Computed values

(2×1)-reconstructed Si(100) with each dimer capped by one OH and one H (OH groups all on the same side of the row), reaction O-H* + MoO2Cl2 → O-MoO2Cl* + HCl, 1.18 nm² cell by rev-vdW-DF2//r2SCAN+rVV10 (remark: r2SCAN+rVV10 missed its lab check on barriers) => ΔE‡ (from the adsorbed state) 0.69 eV, ETS − E(separated reactants) -0.13 eV